First-principles data

When gaseous Ni(CO)2(PH3)⁻ (doublet, anion of: dicarbonyl(phosphine)nickel) is calculated with ωB97X-D3(BJ), the Hirshfeld charge on the Ni atom is -0.30 e, the Hirshfeld charge on each carbonyl ligand is -0.32 e, the Hirshfeld charge on the phosphine ligand is -0.07 e, the Hirshfeld spin population on the Ni atom is 0.15, the Hirshfeld spin population on each carbonyl ligand is 0.33 and the Hirshfeld spin population on the phosphine ligand is 0.18.
When H atom transfer from adsorbed C2H2 to the Si-terminated Mo5Si3(110) surface, leaving CHC* is calculated with harmonic transition-state theory on optB88-vdW//rev-vdW-DF2 (remark: the same calculation in rev-vdW-DF2 missed its lab check on barriers), the log10 of the forward rate constant in s⁻¹ (200 °C) is -3.1, the log10 of the forward rate constant in s⁻¹ (300 °C) is -0.2, the log10 of the forward rate constant in s⁻¹ (400 °C) is 1.9, the log10 of the backward rate constant in s⁻¹ (300 °C, per site at unit coverages) is 2.1 and the log10 of the reaction probability per collision from the gas (300 °C) is 0.0.
We ran harmonic transition-state theory on optB88-vdW//rev-vdW-DF2 on RuCl(CO)* → RuCl* + CO* on Ru(0001) (remark: the same calculation in rev-vdW-DF2 missed its lab check on barriers) and found that its log10 of the forward rate constant in s⁻¹ (200 °C) is 7.7, its log10 of the forward rate constant in s⁻¹ (300 °C) is 8.7, its log10 of the forward rate constant in s⁻¹ (400 °C) is 9.4 and its log10 of the backward rate constant in s⁻¹ (300 °C, per site at unit coverages) is 8.2.
We ran LAK on r2SCAN geometries on an In atom (bonded to 6 O; 3.86 Å from the defect) at an O vacancy (charge +2; the missing O was bonded to 3 In; nearest metals In at 2.4 Å, In at 2.6 Å, In at 2.8 Å, In at 3.8 Å and In at 3.9 Å) in amorphous In2O3 (remark: such values missed their lab check, which had only other elements; a learned potential made the glass) and found that its quadrupole coupling C_Q of ¹¹⁵In is -185 MHz.
When an isolated pair of neutral P and Br atoms (lowest electronic state found, relative to the separate atoms) is calculated with scalar-relativistic LDA (remark: not checked against measurements), the interaction energy (1.8 Å apart) is -2.013 eV and the interaction energy (2 Å apart) is -3.610 eV.
We ran RPBE//rev-vdW-DF2 on the reaction Al(CH3CH(CH2)CH3)2(EtCp)* → Al(CH3CH(CH2)CH3)(EtCp)* + CH3CH(CH2)CH3* on Al-terminated RuAl(100) (remark: this method puts whole depositions too far uphill) and found that its reaction energy (each species adsorbed separately) is -0.12 eV.
We ran rev-vdW-DF2 on the reaction MoCl2* + H* → MoCl* + HCl* on Mo/Si-terminated tetragonal MoSi2(110) (remark: this method missed its lab check) and found that its activation barrier from the separately adsorbed reactants is 1.79 eV.
When a Ga atom (bonded to 5 O; 3.96 Å from the defect) at an O vacancy (charge +2; the missing O was bonded to 2 In, 1 Ga and 1 Zn; nearest metals Zn at 2.5 Å, In at 2.5 Å, Ga at 2.7 Å, In at 2.8 Å and Zn at 3.1 Å) in non-crystalline InGaZnO4 is calculated with r2SCAN (remark: not checked against measurements; a learned potential made the glass; without the cell's charged background, about 0.2 eV higher per unit of positive charge; with the core hole its sign may differ), the initial-state Ga 1s binding-energy shift (relative to its element's mean in the defect-free film) is 0.15 eV and the initial-state Ga 1s binding-energy shift (relative to the same atom without the defect) is 0.01 eV.